Within OFR2, HfTiMnPt (space group P4mm) is found to have an atomic volume of 15 Å³ per atom.

AgSn₂Te₃ (space group Immm) was studied in PET-MAD-S 1.6 (machine-learned potential), where its formation energy from the elements equals -0.2 eV per atom.

YTiN₂ (space group R3̄m) (on the lattice of YHfN2) was studied in r2SCAN+D3(BJ)-ATM, where its electronic density of states near the Fermi level (within about 0.2 eV) equals 0.384 states/eV per atom and its average Fermi velocity equals 5.014 10⁵ m/s.

YSc4InN6 (space group P-3m1) was studied in r2SCAN, where its unit-cell parameter a equals 3.262 angstrom, its unit-cell edge length c equals 15.88 angstrom, its mass per unit volume equals 5.307 g/cc and its ⟨d_NN⟩ equals 2.286 angstrom.

Y₃InS₆ (space group R3) was studied in DD-PBE0, where its calculated lowest direct bandgap equals 3.191 eV.

Within PBEsol, IrRhP₂S₂ (space group P2₁) is found to have a Hill shear modulus of 124.3 GPa, a VRH Young's modulus of 308.7 GPa, a highest Γ-point phonon frequency of the simulation cell of 464.0 cm⁻¹, an alloy formation enthalpy from the P213 parent compounds IrPS and RhPS of -0.406 meV/atom, a ν_VRH of 0.241 and a polycrystalline longitudinal elastic wave velocity v_l of 6.810 km/s.

Sc2Al3N5 (space group Imm2) was studied in MACE-MPA-0 (machine-learned potential), where its formation energy from the elements equals -1.5 eV per atom.

HfIr₂Cu (space group I4/mmm) was studied in optB88-vdW (remark: doubtful: it includes the strain energy of another functional's geometry), where its formation energy from the elements equals -0.6 eV per atom.

Within PBEsol, BeCu₂PbSe₄ (space group I4̄2m) is found to have a stiffness matrix element C33 of 78.31 GPa, a stiffness matrix element C44 of 29.88 GPa, a ν_VRH of 0.353, a polycrystalline longitudinal elastic wave velocity v_l of 3.847 km/s, a transverse acoustic velocity v_T in polycrystalline form of 1.833 km/s and a Debye temperature Θ_D from the average sound velocity of 220.0 K.

Within r2SCAN, alpha-Ca is found to have a stiffness matrix element C44 of 16.80 GPa and a ν_VRH of 0.286. Experimentally, it has a C44 of 14 GPa (single crystal) and a Poisson's ratio of 0.31 (fcc, polycrystal, derived from measured elastic moduli).

Within r2SCAN+SOC, Si4GeSn3 (space group R3m) (+2% biaxial strain in the (0001) plane) is found to have a calculated E_g of 0.0 eV.

Within r2SCAN, ilmenite-type CdSnO₃ (+1.5% uniaxial strain along [11-20]) is found to have an average transverse strain of -0.532 %.

CsLaMo₂O₈ (space group P3̄m1) was studied in r2SCAN, where its atomic volume equals 23 Å³ per atom.

Ca₆AgAuGa₄ (space group I4/mmm) was studied in r2SCAN, where its atomic volume equals 24 Å³ per atom.

Within PBEsol+SOC, Ru₄CoNi₅ (space group P2/m) is found to have an electronic density of states near the Fermi level (within about 0.4 eV) of 1.396 states/eV per atom, a maximum local spin moment of 1.761 Bohr magnetons, a magnitude of the largest atomic orbital magnetic moment of 0.087 Bohr magnetons and an alloy formation enthalpy from the R3̄m parent compounds Ru₂Co₃ and Ru₂Ni₃ of 3.672 meV/atom.

Within PBEsol, RbSnAlF6 (space group P1) is found to have a total (electronic + ionic) dielectric constant of 17.

Within PBEsol+D3(BJ), Ba₂SrCaTe₄ (space group Cmmm) is found to have a hole effective mass (harmonic mean over directions) of 0.308 m_e, a highest Γ-point phonon frequency of the simulation cell of 172.0 cm⁻¹ and an alloy formation enthalpy from the Cmmm parent compounds Ba₃CaTe₄ and Sr₃CaTe₄ of 30.34 meV/atom.

Within HSE06, Sc3In3GaN7 (space group R3m) (+0.5% biaxial strain in the (0001) plane) is found to have a calculated E_g of 1.7 eV.

BaPbHf₂O₆ (space group Imm2) was studied in HSE06, where its calculated E_g equals 4.9 eV.

Cs₂AgAuTiS₄ (space group C222) was studied in PET-MAD-S 1.6 (machine-learned potential), where its incompressibility equals 27 GPa.

Fe₄SiGe₃ (space group Im3̄m) was studied in r2SCAN, where its atomic volume equals 11 Å³ per atom.

ScMnCo₄ (space group F4̄3m) was studied in LDA (remark: doubtful: it includes the strain energy of another functional's geometry), where its formation energy from the elements equals -0.1 eV per atom.

Fr₂BaSrF₆ (space group Fm3̄m) (+2% biaxial strain in the (111) plane) was studied in r2SCAN+D3(BJ), where its calculated lowest direct bandgap equals 6.287 eV.

ScTiAg₄Al₂ (space group P4/mmm) was studied in PET-OMat-S (machine-learned potential), where its lowest zone-center optical phonon frequency (negative if imaginary) equals 37.08 cm⁻¹.